- adsorbate-free Ir(111) surface, ordered monolayer of the phosphonic acid C6H6F9O3P (R-PO(OH)2 → RPO3H* + ½ H2, R = 1H,1H,2H,2H-perfluorohexyl), grafting density 2.24 molecules/nm², 1 per simulation cell: BEEF-vdW on rev-vdW-DF2 geometries (remark: not checked against measurements) work function of the uncoated surface 5.72 eV